First-principles data

- RuMo$_3$Nb$_4$ (Pmmm), +2% biaxial strain in the (001) plane, other dimensions held: PBEsol DOS near E$_F$ (about ±0.2 eV) 0.612 states/eV per atom, E$_{strained}$ − E$_{unstrained}$ 20.04 meV atom⁻¹, mean in-plane stress σ$_∥$ (positive = tensile) 9.753 GPa
- Sn$_2$AuCu$_5$ (Amm2), -0.75% biaxial strain in the (001) plane: PBEsol DOS near E$_F$ (about ±0.2 eV) 0.255 states/eV per atom, E$_{strained}$ − E$_{unstrained}$ 0.794 meV atom⁻¹, mean in-plane stress σ$_∥$ (positive = tensile) -1.118 GPa
- TaP (tantalum phosphide) (Fm-3m): optB88-vdW DOS near E$_F$ (about ±0.2 eV) 0.701 states/eV per atom, average v$_F$ 7.285 10⁵ m/s
- Fe$_5$ZrHf$_4$ (P4/mmm): r2SCAN DOS near E$_F$ (about ±0.2 eV) 0.410 states/eV per atom
- HfTiTa2Si4 (Pmmm), on the lattice of HfTiV2Si4: r2SCAN+SOC DOS near E$_F$ (about ±0.2 eV) 0.441 states/eV per atom
- NbS (niobium monosulfide) (P-6m2), +0.75% uniaxial strain along [1-100]: r2SCAN+D3(BJ) DOS near E$_F$ (about ±0.2 eV) 0.588 states/eV per atom, average v$_F$ 5.845 10⁵ m/s, E$_{strained}$ − E$_{unstrained}$ 0.722 meV atom⁻¹, uniaxial stress (+ tensile, − compressive) 1.857 GPa
- CS2 (P63/mmc), at 1.5 GPa: rVV10 DOS near E$_F$ (about ±0.2 eV) 0.691 states/eV per atom, ΔH relative to P42/mnm 1397 meV atom⁻¹
- ReNb (Cmmm): vdW-DF-cx DOS near E$_F$ (about ±0.2 eV) 0.586 states/eV per atom, average v$_F$ 7.131 10⁵ m/s
- RuTa$_5$ (C2/m), -0.5% biaxial strain in the (001) plane: WC DOS near E$_F$ (about ±0.2 eV) 0.701 states/eV per atom
- BiBaF$_6$ (R-3m), at 4 GPa: M11-L DOS near E$_F$ (about ±0.2 eV) 0.464 states/eV per atom
- In$_2$ZnAg (R-3m), -2.4% biaxial strain in the (0001) plane: r2SCAN DOS near E$_F$ (about ±0.2 eV) 0.303 states/eV per atom, average v$_F$ 9.752 10⁵ m/s, E$_{strained}$ − E$_{unstrained}$ 6.246 meV atom⁻¹, mean in-plane stress σ$_∥$ (positive = tensile) -2.240 GPa
- CoIrTi$_6$ (I4/mmm), +6.75% shear strain between [110] and [001]: PBEsol DOS near E$_F$ (about ±0.2 eV) 1.224 states/eV per atom, electron spin polarization in an energy window around E$_F$ -0.84 %, max. atomic spin moment m$_s$ 0.651 μB, E$_{strained}$ − E$_{unstrained}$ 19.32 meV atom⁻¹, shear stress τ 6.061 GPa
- Li3SbS4 (I4/mmm), at 4.5 GPa: r2SCAN (remark: doubtful: the average over energy may be far from the value at the Fermi level itself, and can even change the other way) DOS near E$_F$ (about ±0.2 eV) 0.431 states/eV per atom
- MoSe2 (C2/m), on the lattice of MoTe2: optB88-vdW DOS near E$_F$ (about ±0.2 eV) 0.455 states/eV per atom
- V4Mo3Ru2 (P-3m1), at 8 GPa: r2SCAN DOS near E$_F$ (about ±0.2 eV) 0.649 states/eV per atom
- GaCdSc (P-6m2): HSE06 DOS near E$_F$ (about ±0.2 eV) 0.396 states/eV per atom, average v$_F$ 8.139 10⁵ m/s
- CrNb$_4$ (I4/m): optB88-vdW DOS near E$_F$ (about ±0.2 eV) 1.241 states/eV per atom
- Ni$_3$IrCa$_2$P$_4$ (P-4m2), at 16 GPa: PBEsol DOS near E$_F$ (about ±0.2 eV) 0.458 states/eV per atom
- CdGeN2 (R-3m): r2SCAN DOS near E$_F$ (about ±0.2 eV) 0.141 states/eV per atom, elastic modulus C$_{11}$ 99.50 GPa, elastic modulus C$_{12}$ 50.30 GPa, elastic modulus C$_{13}$ 66.42 GPa, elastic modulus C$_{33}$ 244.3 GPa, elastic modulus C$_{44}$ -13.77 GPa
- Ti$_4$WC$_5$ (R3m): PBEsol DOS near E$_F$ (about ±0.2 eV) 0.097 states/eV per atom
- ZnMn$_3$Ge$_2$ (P6/mmm): LDA DOS near E$_F$ (about ±0.2 eV) 1.080 states/eV per atom, max. atomic spin moment m$_s$ 0.000 μB
- Au2In2Bi (P3m1): HLE17 DOS near E$_F$ (about ±0.2 eV) 0.411 states/eV per atom
- W2Nb2C3 (C2/m): BLYP DOS near E$_F$ (about ±0.2 eV) 0.386 states/eV per atom
- CrB-type zirconium monosilicide, -3% uniaxial strain along [001]: HISS DOS near E$_F$ (about ±0.2 eV) 0.212 states/eV per atom, average v$_F$ 6.044 10⁵ m/s, E$_{strained}$ − E$_{unstrained}$ 10.15 meV atom⁻¹, uniaxial stress (+ tensile, − compressive) -6.666 GPa
- Au (Cmcm): r2SCAN DOS near E$_F$ (about ±0.2 eV) 0.278 states/eV per atom, average v$_F$ 13.65 10⁵ m/s, G$_{Hill}$ 22.02 GPa, Hill-averaged Young's modulus 62.99 GPa, ν$_{VRH}$ 0.430, polycrystalline longitudinal elastic wave velocity v$_l$ 3.108 km/s [experiment: Au (Fm-3m): Poisson's ratio 0.422 (cast), longitudinal speed of sound 3240 m/s (293 K, hard drawn); Au (fcc, Fm-3m): shear modulus 28 GPa (293 K), Young's modulus 81 GPa (293 K)]
- AlAgPtRh (F-43m), at 15 GPa: LDA DOS near E$_F$ (about ±0.2 eV) 0.562 states/eV per atom, average v$_F$ 4.504 10⁵ m/s
- Rh$_8$V (I4/mmm): PBEsol DOS near E$_F$ (about ±0.2 eV) 1.086 states/eV per atom
- PdRhMg$_4$Ge$_2$ (P-6m2): LAK DOS near E$_F$ (about ±0.2 eV) 0.167 states/eV per atom
- BiAu$_3$Te$_4$ (I4/mmm), on the lattice of In3BiTe4: PBEsol (remark: doubtful) DOS near E$_F$ (about ±0.2 eV) 0.668 states/eV per atom
- SnInTi$_6$ (Pmm2): vdW-DF-C09 DOS near E$_F$ (about ±0.2 eV) 1.023 states/eV per atom
- Cd$_2$BaLi$_2$Ge$_2$ (R-3m): PBEsol DOS near E$_F$ (about ±0.2 eV) 0.270 states/eV per atom
- Nb$_5$S$_2$ (I4/mmm): HSE06+D3(BJ) DOS near E$_F$ (about ±0.2 eV) 0.485 states/eV per atom, elastic modulus C$_{11}$ 306.4 GPa, elastic modulus C$_{12}$ 178.6 GPa, elastic modulus C$_{13}$ 104.8 GPa, elastic modulus C$_{33}$ 250.5 GPa, elastic modulus C$_{44}$ -5.59 GPa